rhodium adatom on silver (100); transition-state theory on r²SCAN+rVV10 (remark: this method missed its lab check on barriers); adatom hop rate per path along the easy diffusion direction at 25 °C 0.0025 s⁻¹; adatom hop rate per path along the easy diffusion direction at 100 °C 2.7 s⁻¹; adatom hop rate per path along the easy diffusion direction at 250 °C 7800 s⁻¹; adatom hop rate per path along the easy diffusion direction at 400 °C 650000 s⁻¹
Au/Rh(111) (single adatom, 1.5% biaxial compression); transition-state theory on PBEsol (remark: not checked against measurements; only a scale, as the barrier is under 3 kT); adatom hop rate per path along the easy diffusion direction at 250 °C 6.3e+10 s⁻¹; adatom hop rate per path along the easy diffusion direction at 400 °C 1.2e+11 s⁻¹